Na3Li3Fe2F12 (Ia-3d) | r2SCAN+U | elastic constant (C11): 84.0 GPa | elastic constant (C12): 30.2 GPa | elastic constant (C44): 24.3 GPa
Ag2SbBr6 (#58) | r2SCAN+rVV10 | formation energy: -0.48 eV/atom
FeRh4Si2 (#166) | r2SCAN meta-GGA | site moments (Fe): 3.29 μB
Zn6Ga2Al (C2/m) | r2SCAN meta-GGA | interband ε2 (0.5 eV): 133 | interband ε2 (0.75 eV): 88 | interband ε2 (1 eV): 64 | interband ε2 (1.25 eV): 58 | interband ε2 (1.5 eV): 48 | interband ε2 (2 eV): 38
Y3Ir7B2 (R-3m) | r2SCAN meta-GGA | nearest neighbours (Ir–B): 2.17 Å | nearest neighbours (Ir–Ir): 2.69 Å | nearest neighbours (Y–B): 3.11 Å | nearest neighbours (Y–Ir): 3.11 Å
YMgO (#64) | r2SCAN meta-GGA | states at the Fermi level per eV per atom of its element (Y 4d): 0.20 | states at the Fermi level per eV per atom of its element (O 2p): 0.015
Ti2IrIn (#123) | r2SCAN meta-GGA | mean Bader charge (Ti): 1.26 e | mean Bader charge (Ir): -1.72 e | mean Bader charge (In): -0.79 e
Pt9Al2Sb (#123) | r2SCAN meta-GGA | calculated band gap: 0.00 eV
BeCN2 (#122) | r2SCAN meta-GGA | calculated least direct gap: 4.94 eV
Hf2Ru3Sb2 (#160) | r2SCAN shifted to the HSE06 gap | calculated onset above band gap: 0.12 eV | onset of direct absorption at 10 per μm: 1.62 eV | direct absorption at 589 nm: 72 per μm | efficiency of an ideal solar cell 0.5 μm thick by direct absorption: 28.9 %
C12H22Au2Cl6F4P2 (#12) | r2SCAN+rVV10 | mean Bader charge (Au): 0.13 e | mean Bader charge (C): 0.02 e | mean Bader charge (P): 1.52 e | mean Bader charge (H): 0.06 e | mean Bader charge (Cl): -0.35 e | mean Bader charge (F): -0.67 e
HfF4 (P21/c) | r2SCAN + spin-orbit coupling | valence spin splitting: 0.00 meV | valence spin splitting coefficient α: 0.00 eV Å | conduction spin splitting: 0.00 meV | conduction spin splitting coefficient α: 0.00 eV Å
Ba2Cu2ZrSe5 (#12) | r2SCAN+rVV10 | quadrupole coupling size (Cu): 8.43 MHz | highest NQR line (Cu): 4.22 MHz | field gradient Vzz (Zr): -7.37 ×10²¹ V/m² | field gradient's asymmetry (Zr): 0.36 | quadrupole coupling size (Zr): 31.4 MHz | highest NQR line (Zr): 9.18 MHz
Sr5Sb3O (#140) | r2SCAN+rVV10 | electron effective mass: 1.10 m_e
V3Mn2Ni (#123) | r2SCAN meta-GGA | magnetisation: 0.28 T | spin polarisation at Fermi level: 21 %
Cs3LiPu2S6 (#12) | r2SCAN+rVV10 | nearest neighbours (Pu–S): 2.70 Å | nearest neighbours (Li–S): 2.81 Å | nearest neighbours (Cs–S): 3.42 Å
Y2Ni4InGe3 (#115) | r2SCAN meta-GGA | formation energy: -0.63 eV/atom
PdV3O9 (#15) | r2SCAN meta-GGA | electrons per atom (filled shells, Pd 4d): 7.9 | band centre from the valence band top (filled shells, Pd 4d): -3.58 eV | electrons per atom (filled shells, V 3d): 2.9 | band centre from the valence band top (filled shells, V 3d): -4.48 eV | electrons per atom (filled shells, O 2p): 4.7 | band centre from the valence band top (filled shells, O 2p): -3.62 eV
Ca2PO3N (#62) | r2SCAN meta-GGA | elastic constant (C44): 27.0 GPa | elastic constant (C55): 53.8 GPa | elastic constant (C66): 64.8 GPa
CuAu6Zn3 (#11) | r2SCAN meta-GGA | states at the Fermi level: 0.25 per eV per atom
MgTiSn4 (I4/mcm) | r2SCAN meta-GGA | quadrupole coupling size (Ti): 13.2 MHz | highest NQR line (Ti): 2.83 MHz | field gradient Vzz (Sn): -22.0 ×10²¹ V/m² | field gradient's asymmetry (Sn): 0.36
Ba2Pd4AgSb3 (P-4m2) | r2SCAN meta-GGA | interband ε2 (3 eV): 7.8 | interband ε2 (5 eV): 6.5
Sr2Ca(BO3)2 (#166) | HSE06 hybrid DFT | calculated band gap: 5.22 eV
NbV8W3 (#156) | r2SCAN meta-GGA | resistivity times mean free path along worst axis: 19.5 ×10⁻¹⁶ Ω m²